According to DFT (r2SCAN), CoPd5In9 [P31m] has a density of 9.18 g/cm³, an energy above competing phases of 38 meV/atom, a cohesive energy of 3.56 eV/atom and a states at Fermi level of 0.29 per eV per atom.
At the DFT (r2SCAN) level, BaIr5B3 [Cm] shows an energy of formation of -0.38 eV per atom.
At the r2SCAN+U level, CaNiScO4 [P21/c] shows a volume of 10.9 Å³ per atom.
At the DFT (r2SCAN) level, W7Si3 [I422] shows a calculated band gap of 0.00 eV.
According to r2SCAN+rVV10, Ga2Te [P-3m1] has a density of 6.26 g/cm³, an energy above competing phases of 175 meV/atom, a cohesive energy of 2.96 eV/atom and a states at Fermi level of 0.28 per eV per atom.
At the r2SCAN+rVV10 level, a (111) slab of BiSbOSeS [P4/nmm] (remark: perhaps lowered by a distortion) shows a surface energy of 0.32 J/m².
At the DFT (r2SCAN) level, a (10-10) slab of Ti2WB2C2 [P-6m2] shows a surface energy of 2.84 J/m².
According to DFT (r2SCAN), Sc2Mn3Ru [P63/mmc] has a bulk modulus of 95 GPa.